Calculated properties

With DFT (PBEsol), we obtain for ordered Hf₀.₇₅Zr₀.₂₅O₂ (Amm2, #38) a mean atomic volume of 11 Å³ per atom. With PBE+D3(BJ), we obtain for a (001)-oriented rutile-type SiO₂ surface (6.7 Å film) an electron affinity of 4.6 eV. Experiment gives SiO2 (phase not stated) an electron affinity of 0.9 eV. Calculations on KBiO₃ (R3̄c, #167) with DFT (PBE) yield a mean atomic volume of 15 Å³ per atom. Calculations on a Sn-for-Al substitution (Sn_{Al}) in ordered Ga₀.₇₅Al₀.₂₅As (P3m1, #156) (1 in 4) with MACE-MPA-0 (machine-learned potential) yield an energy of substitution of 1.0 eV.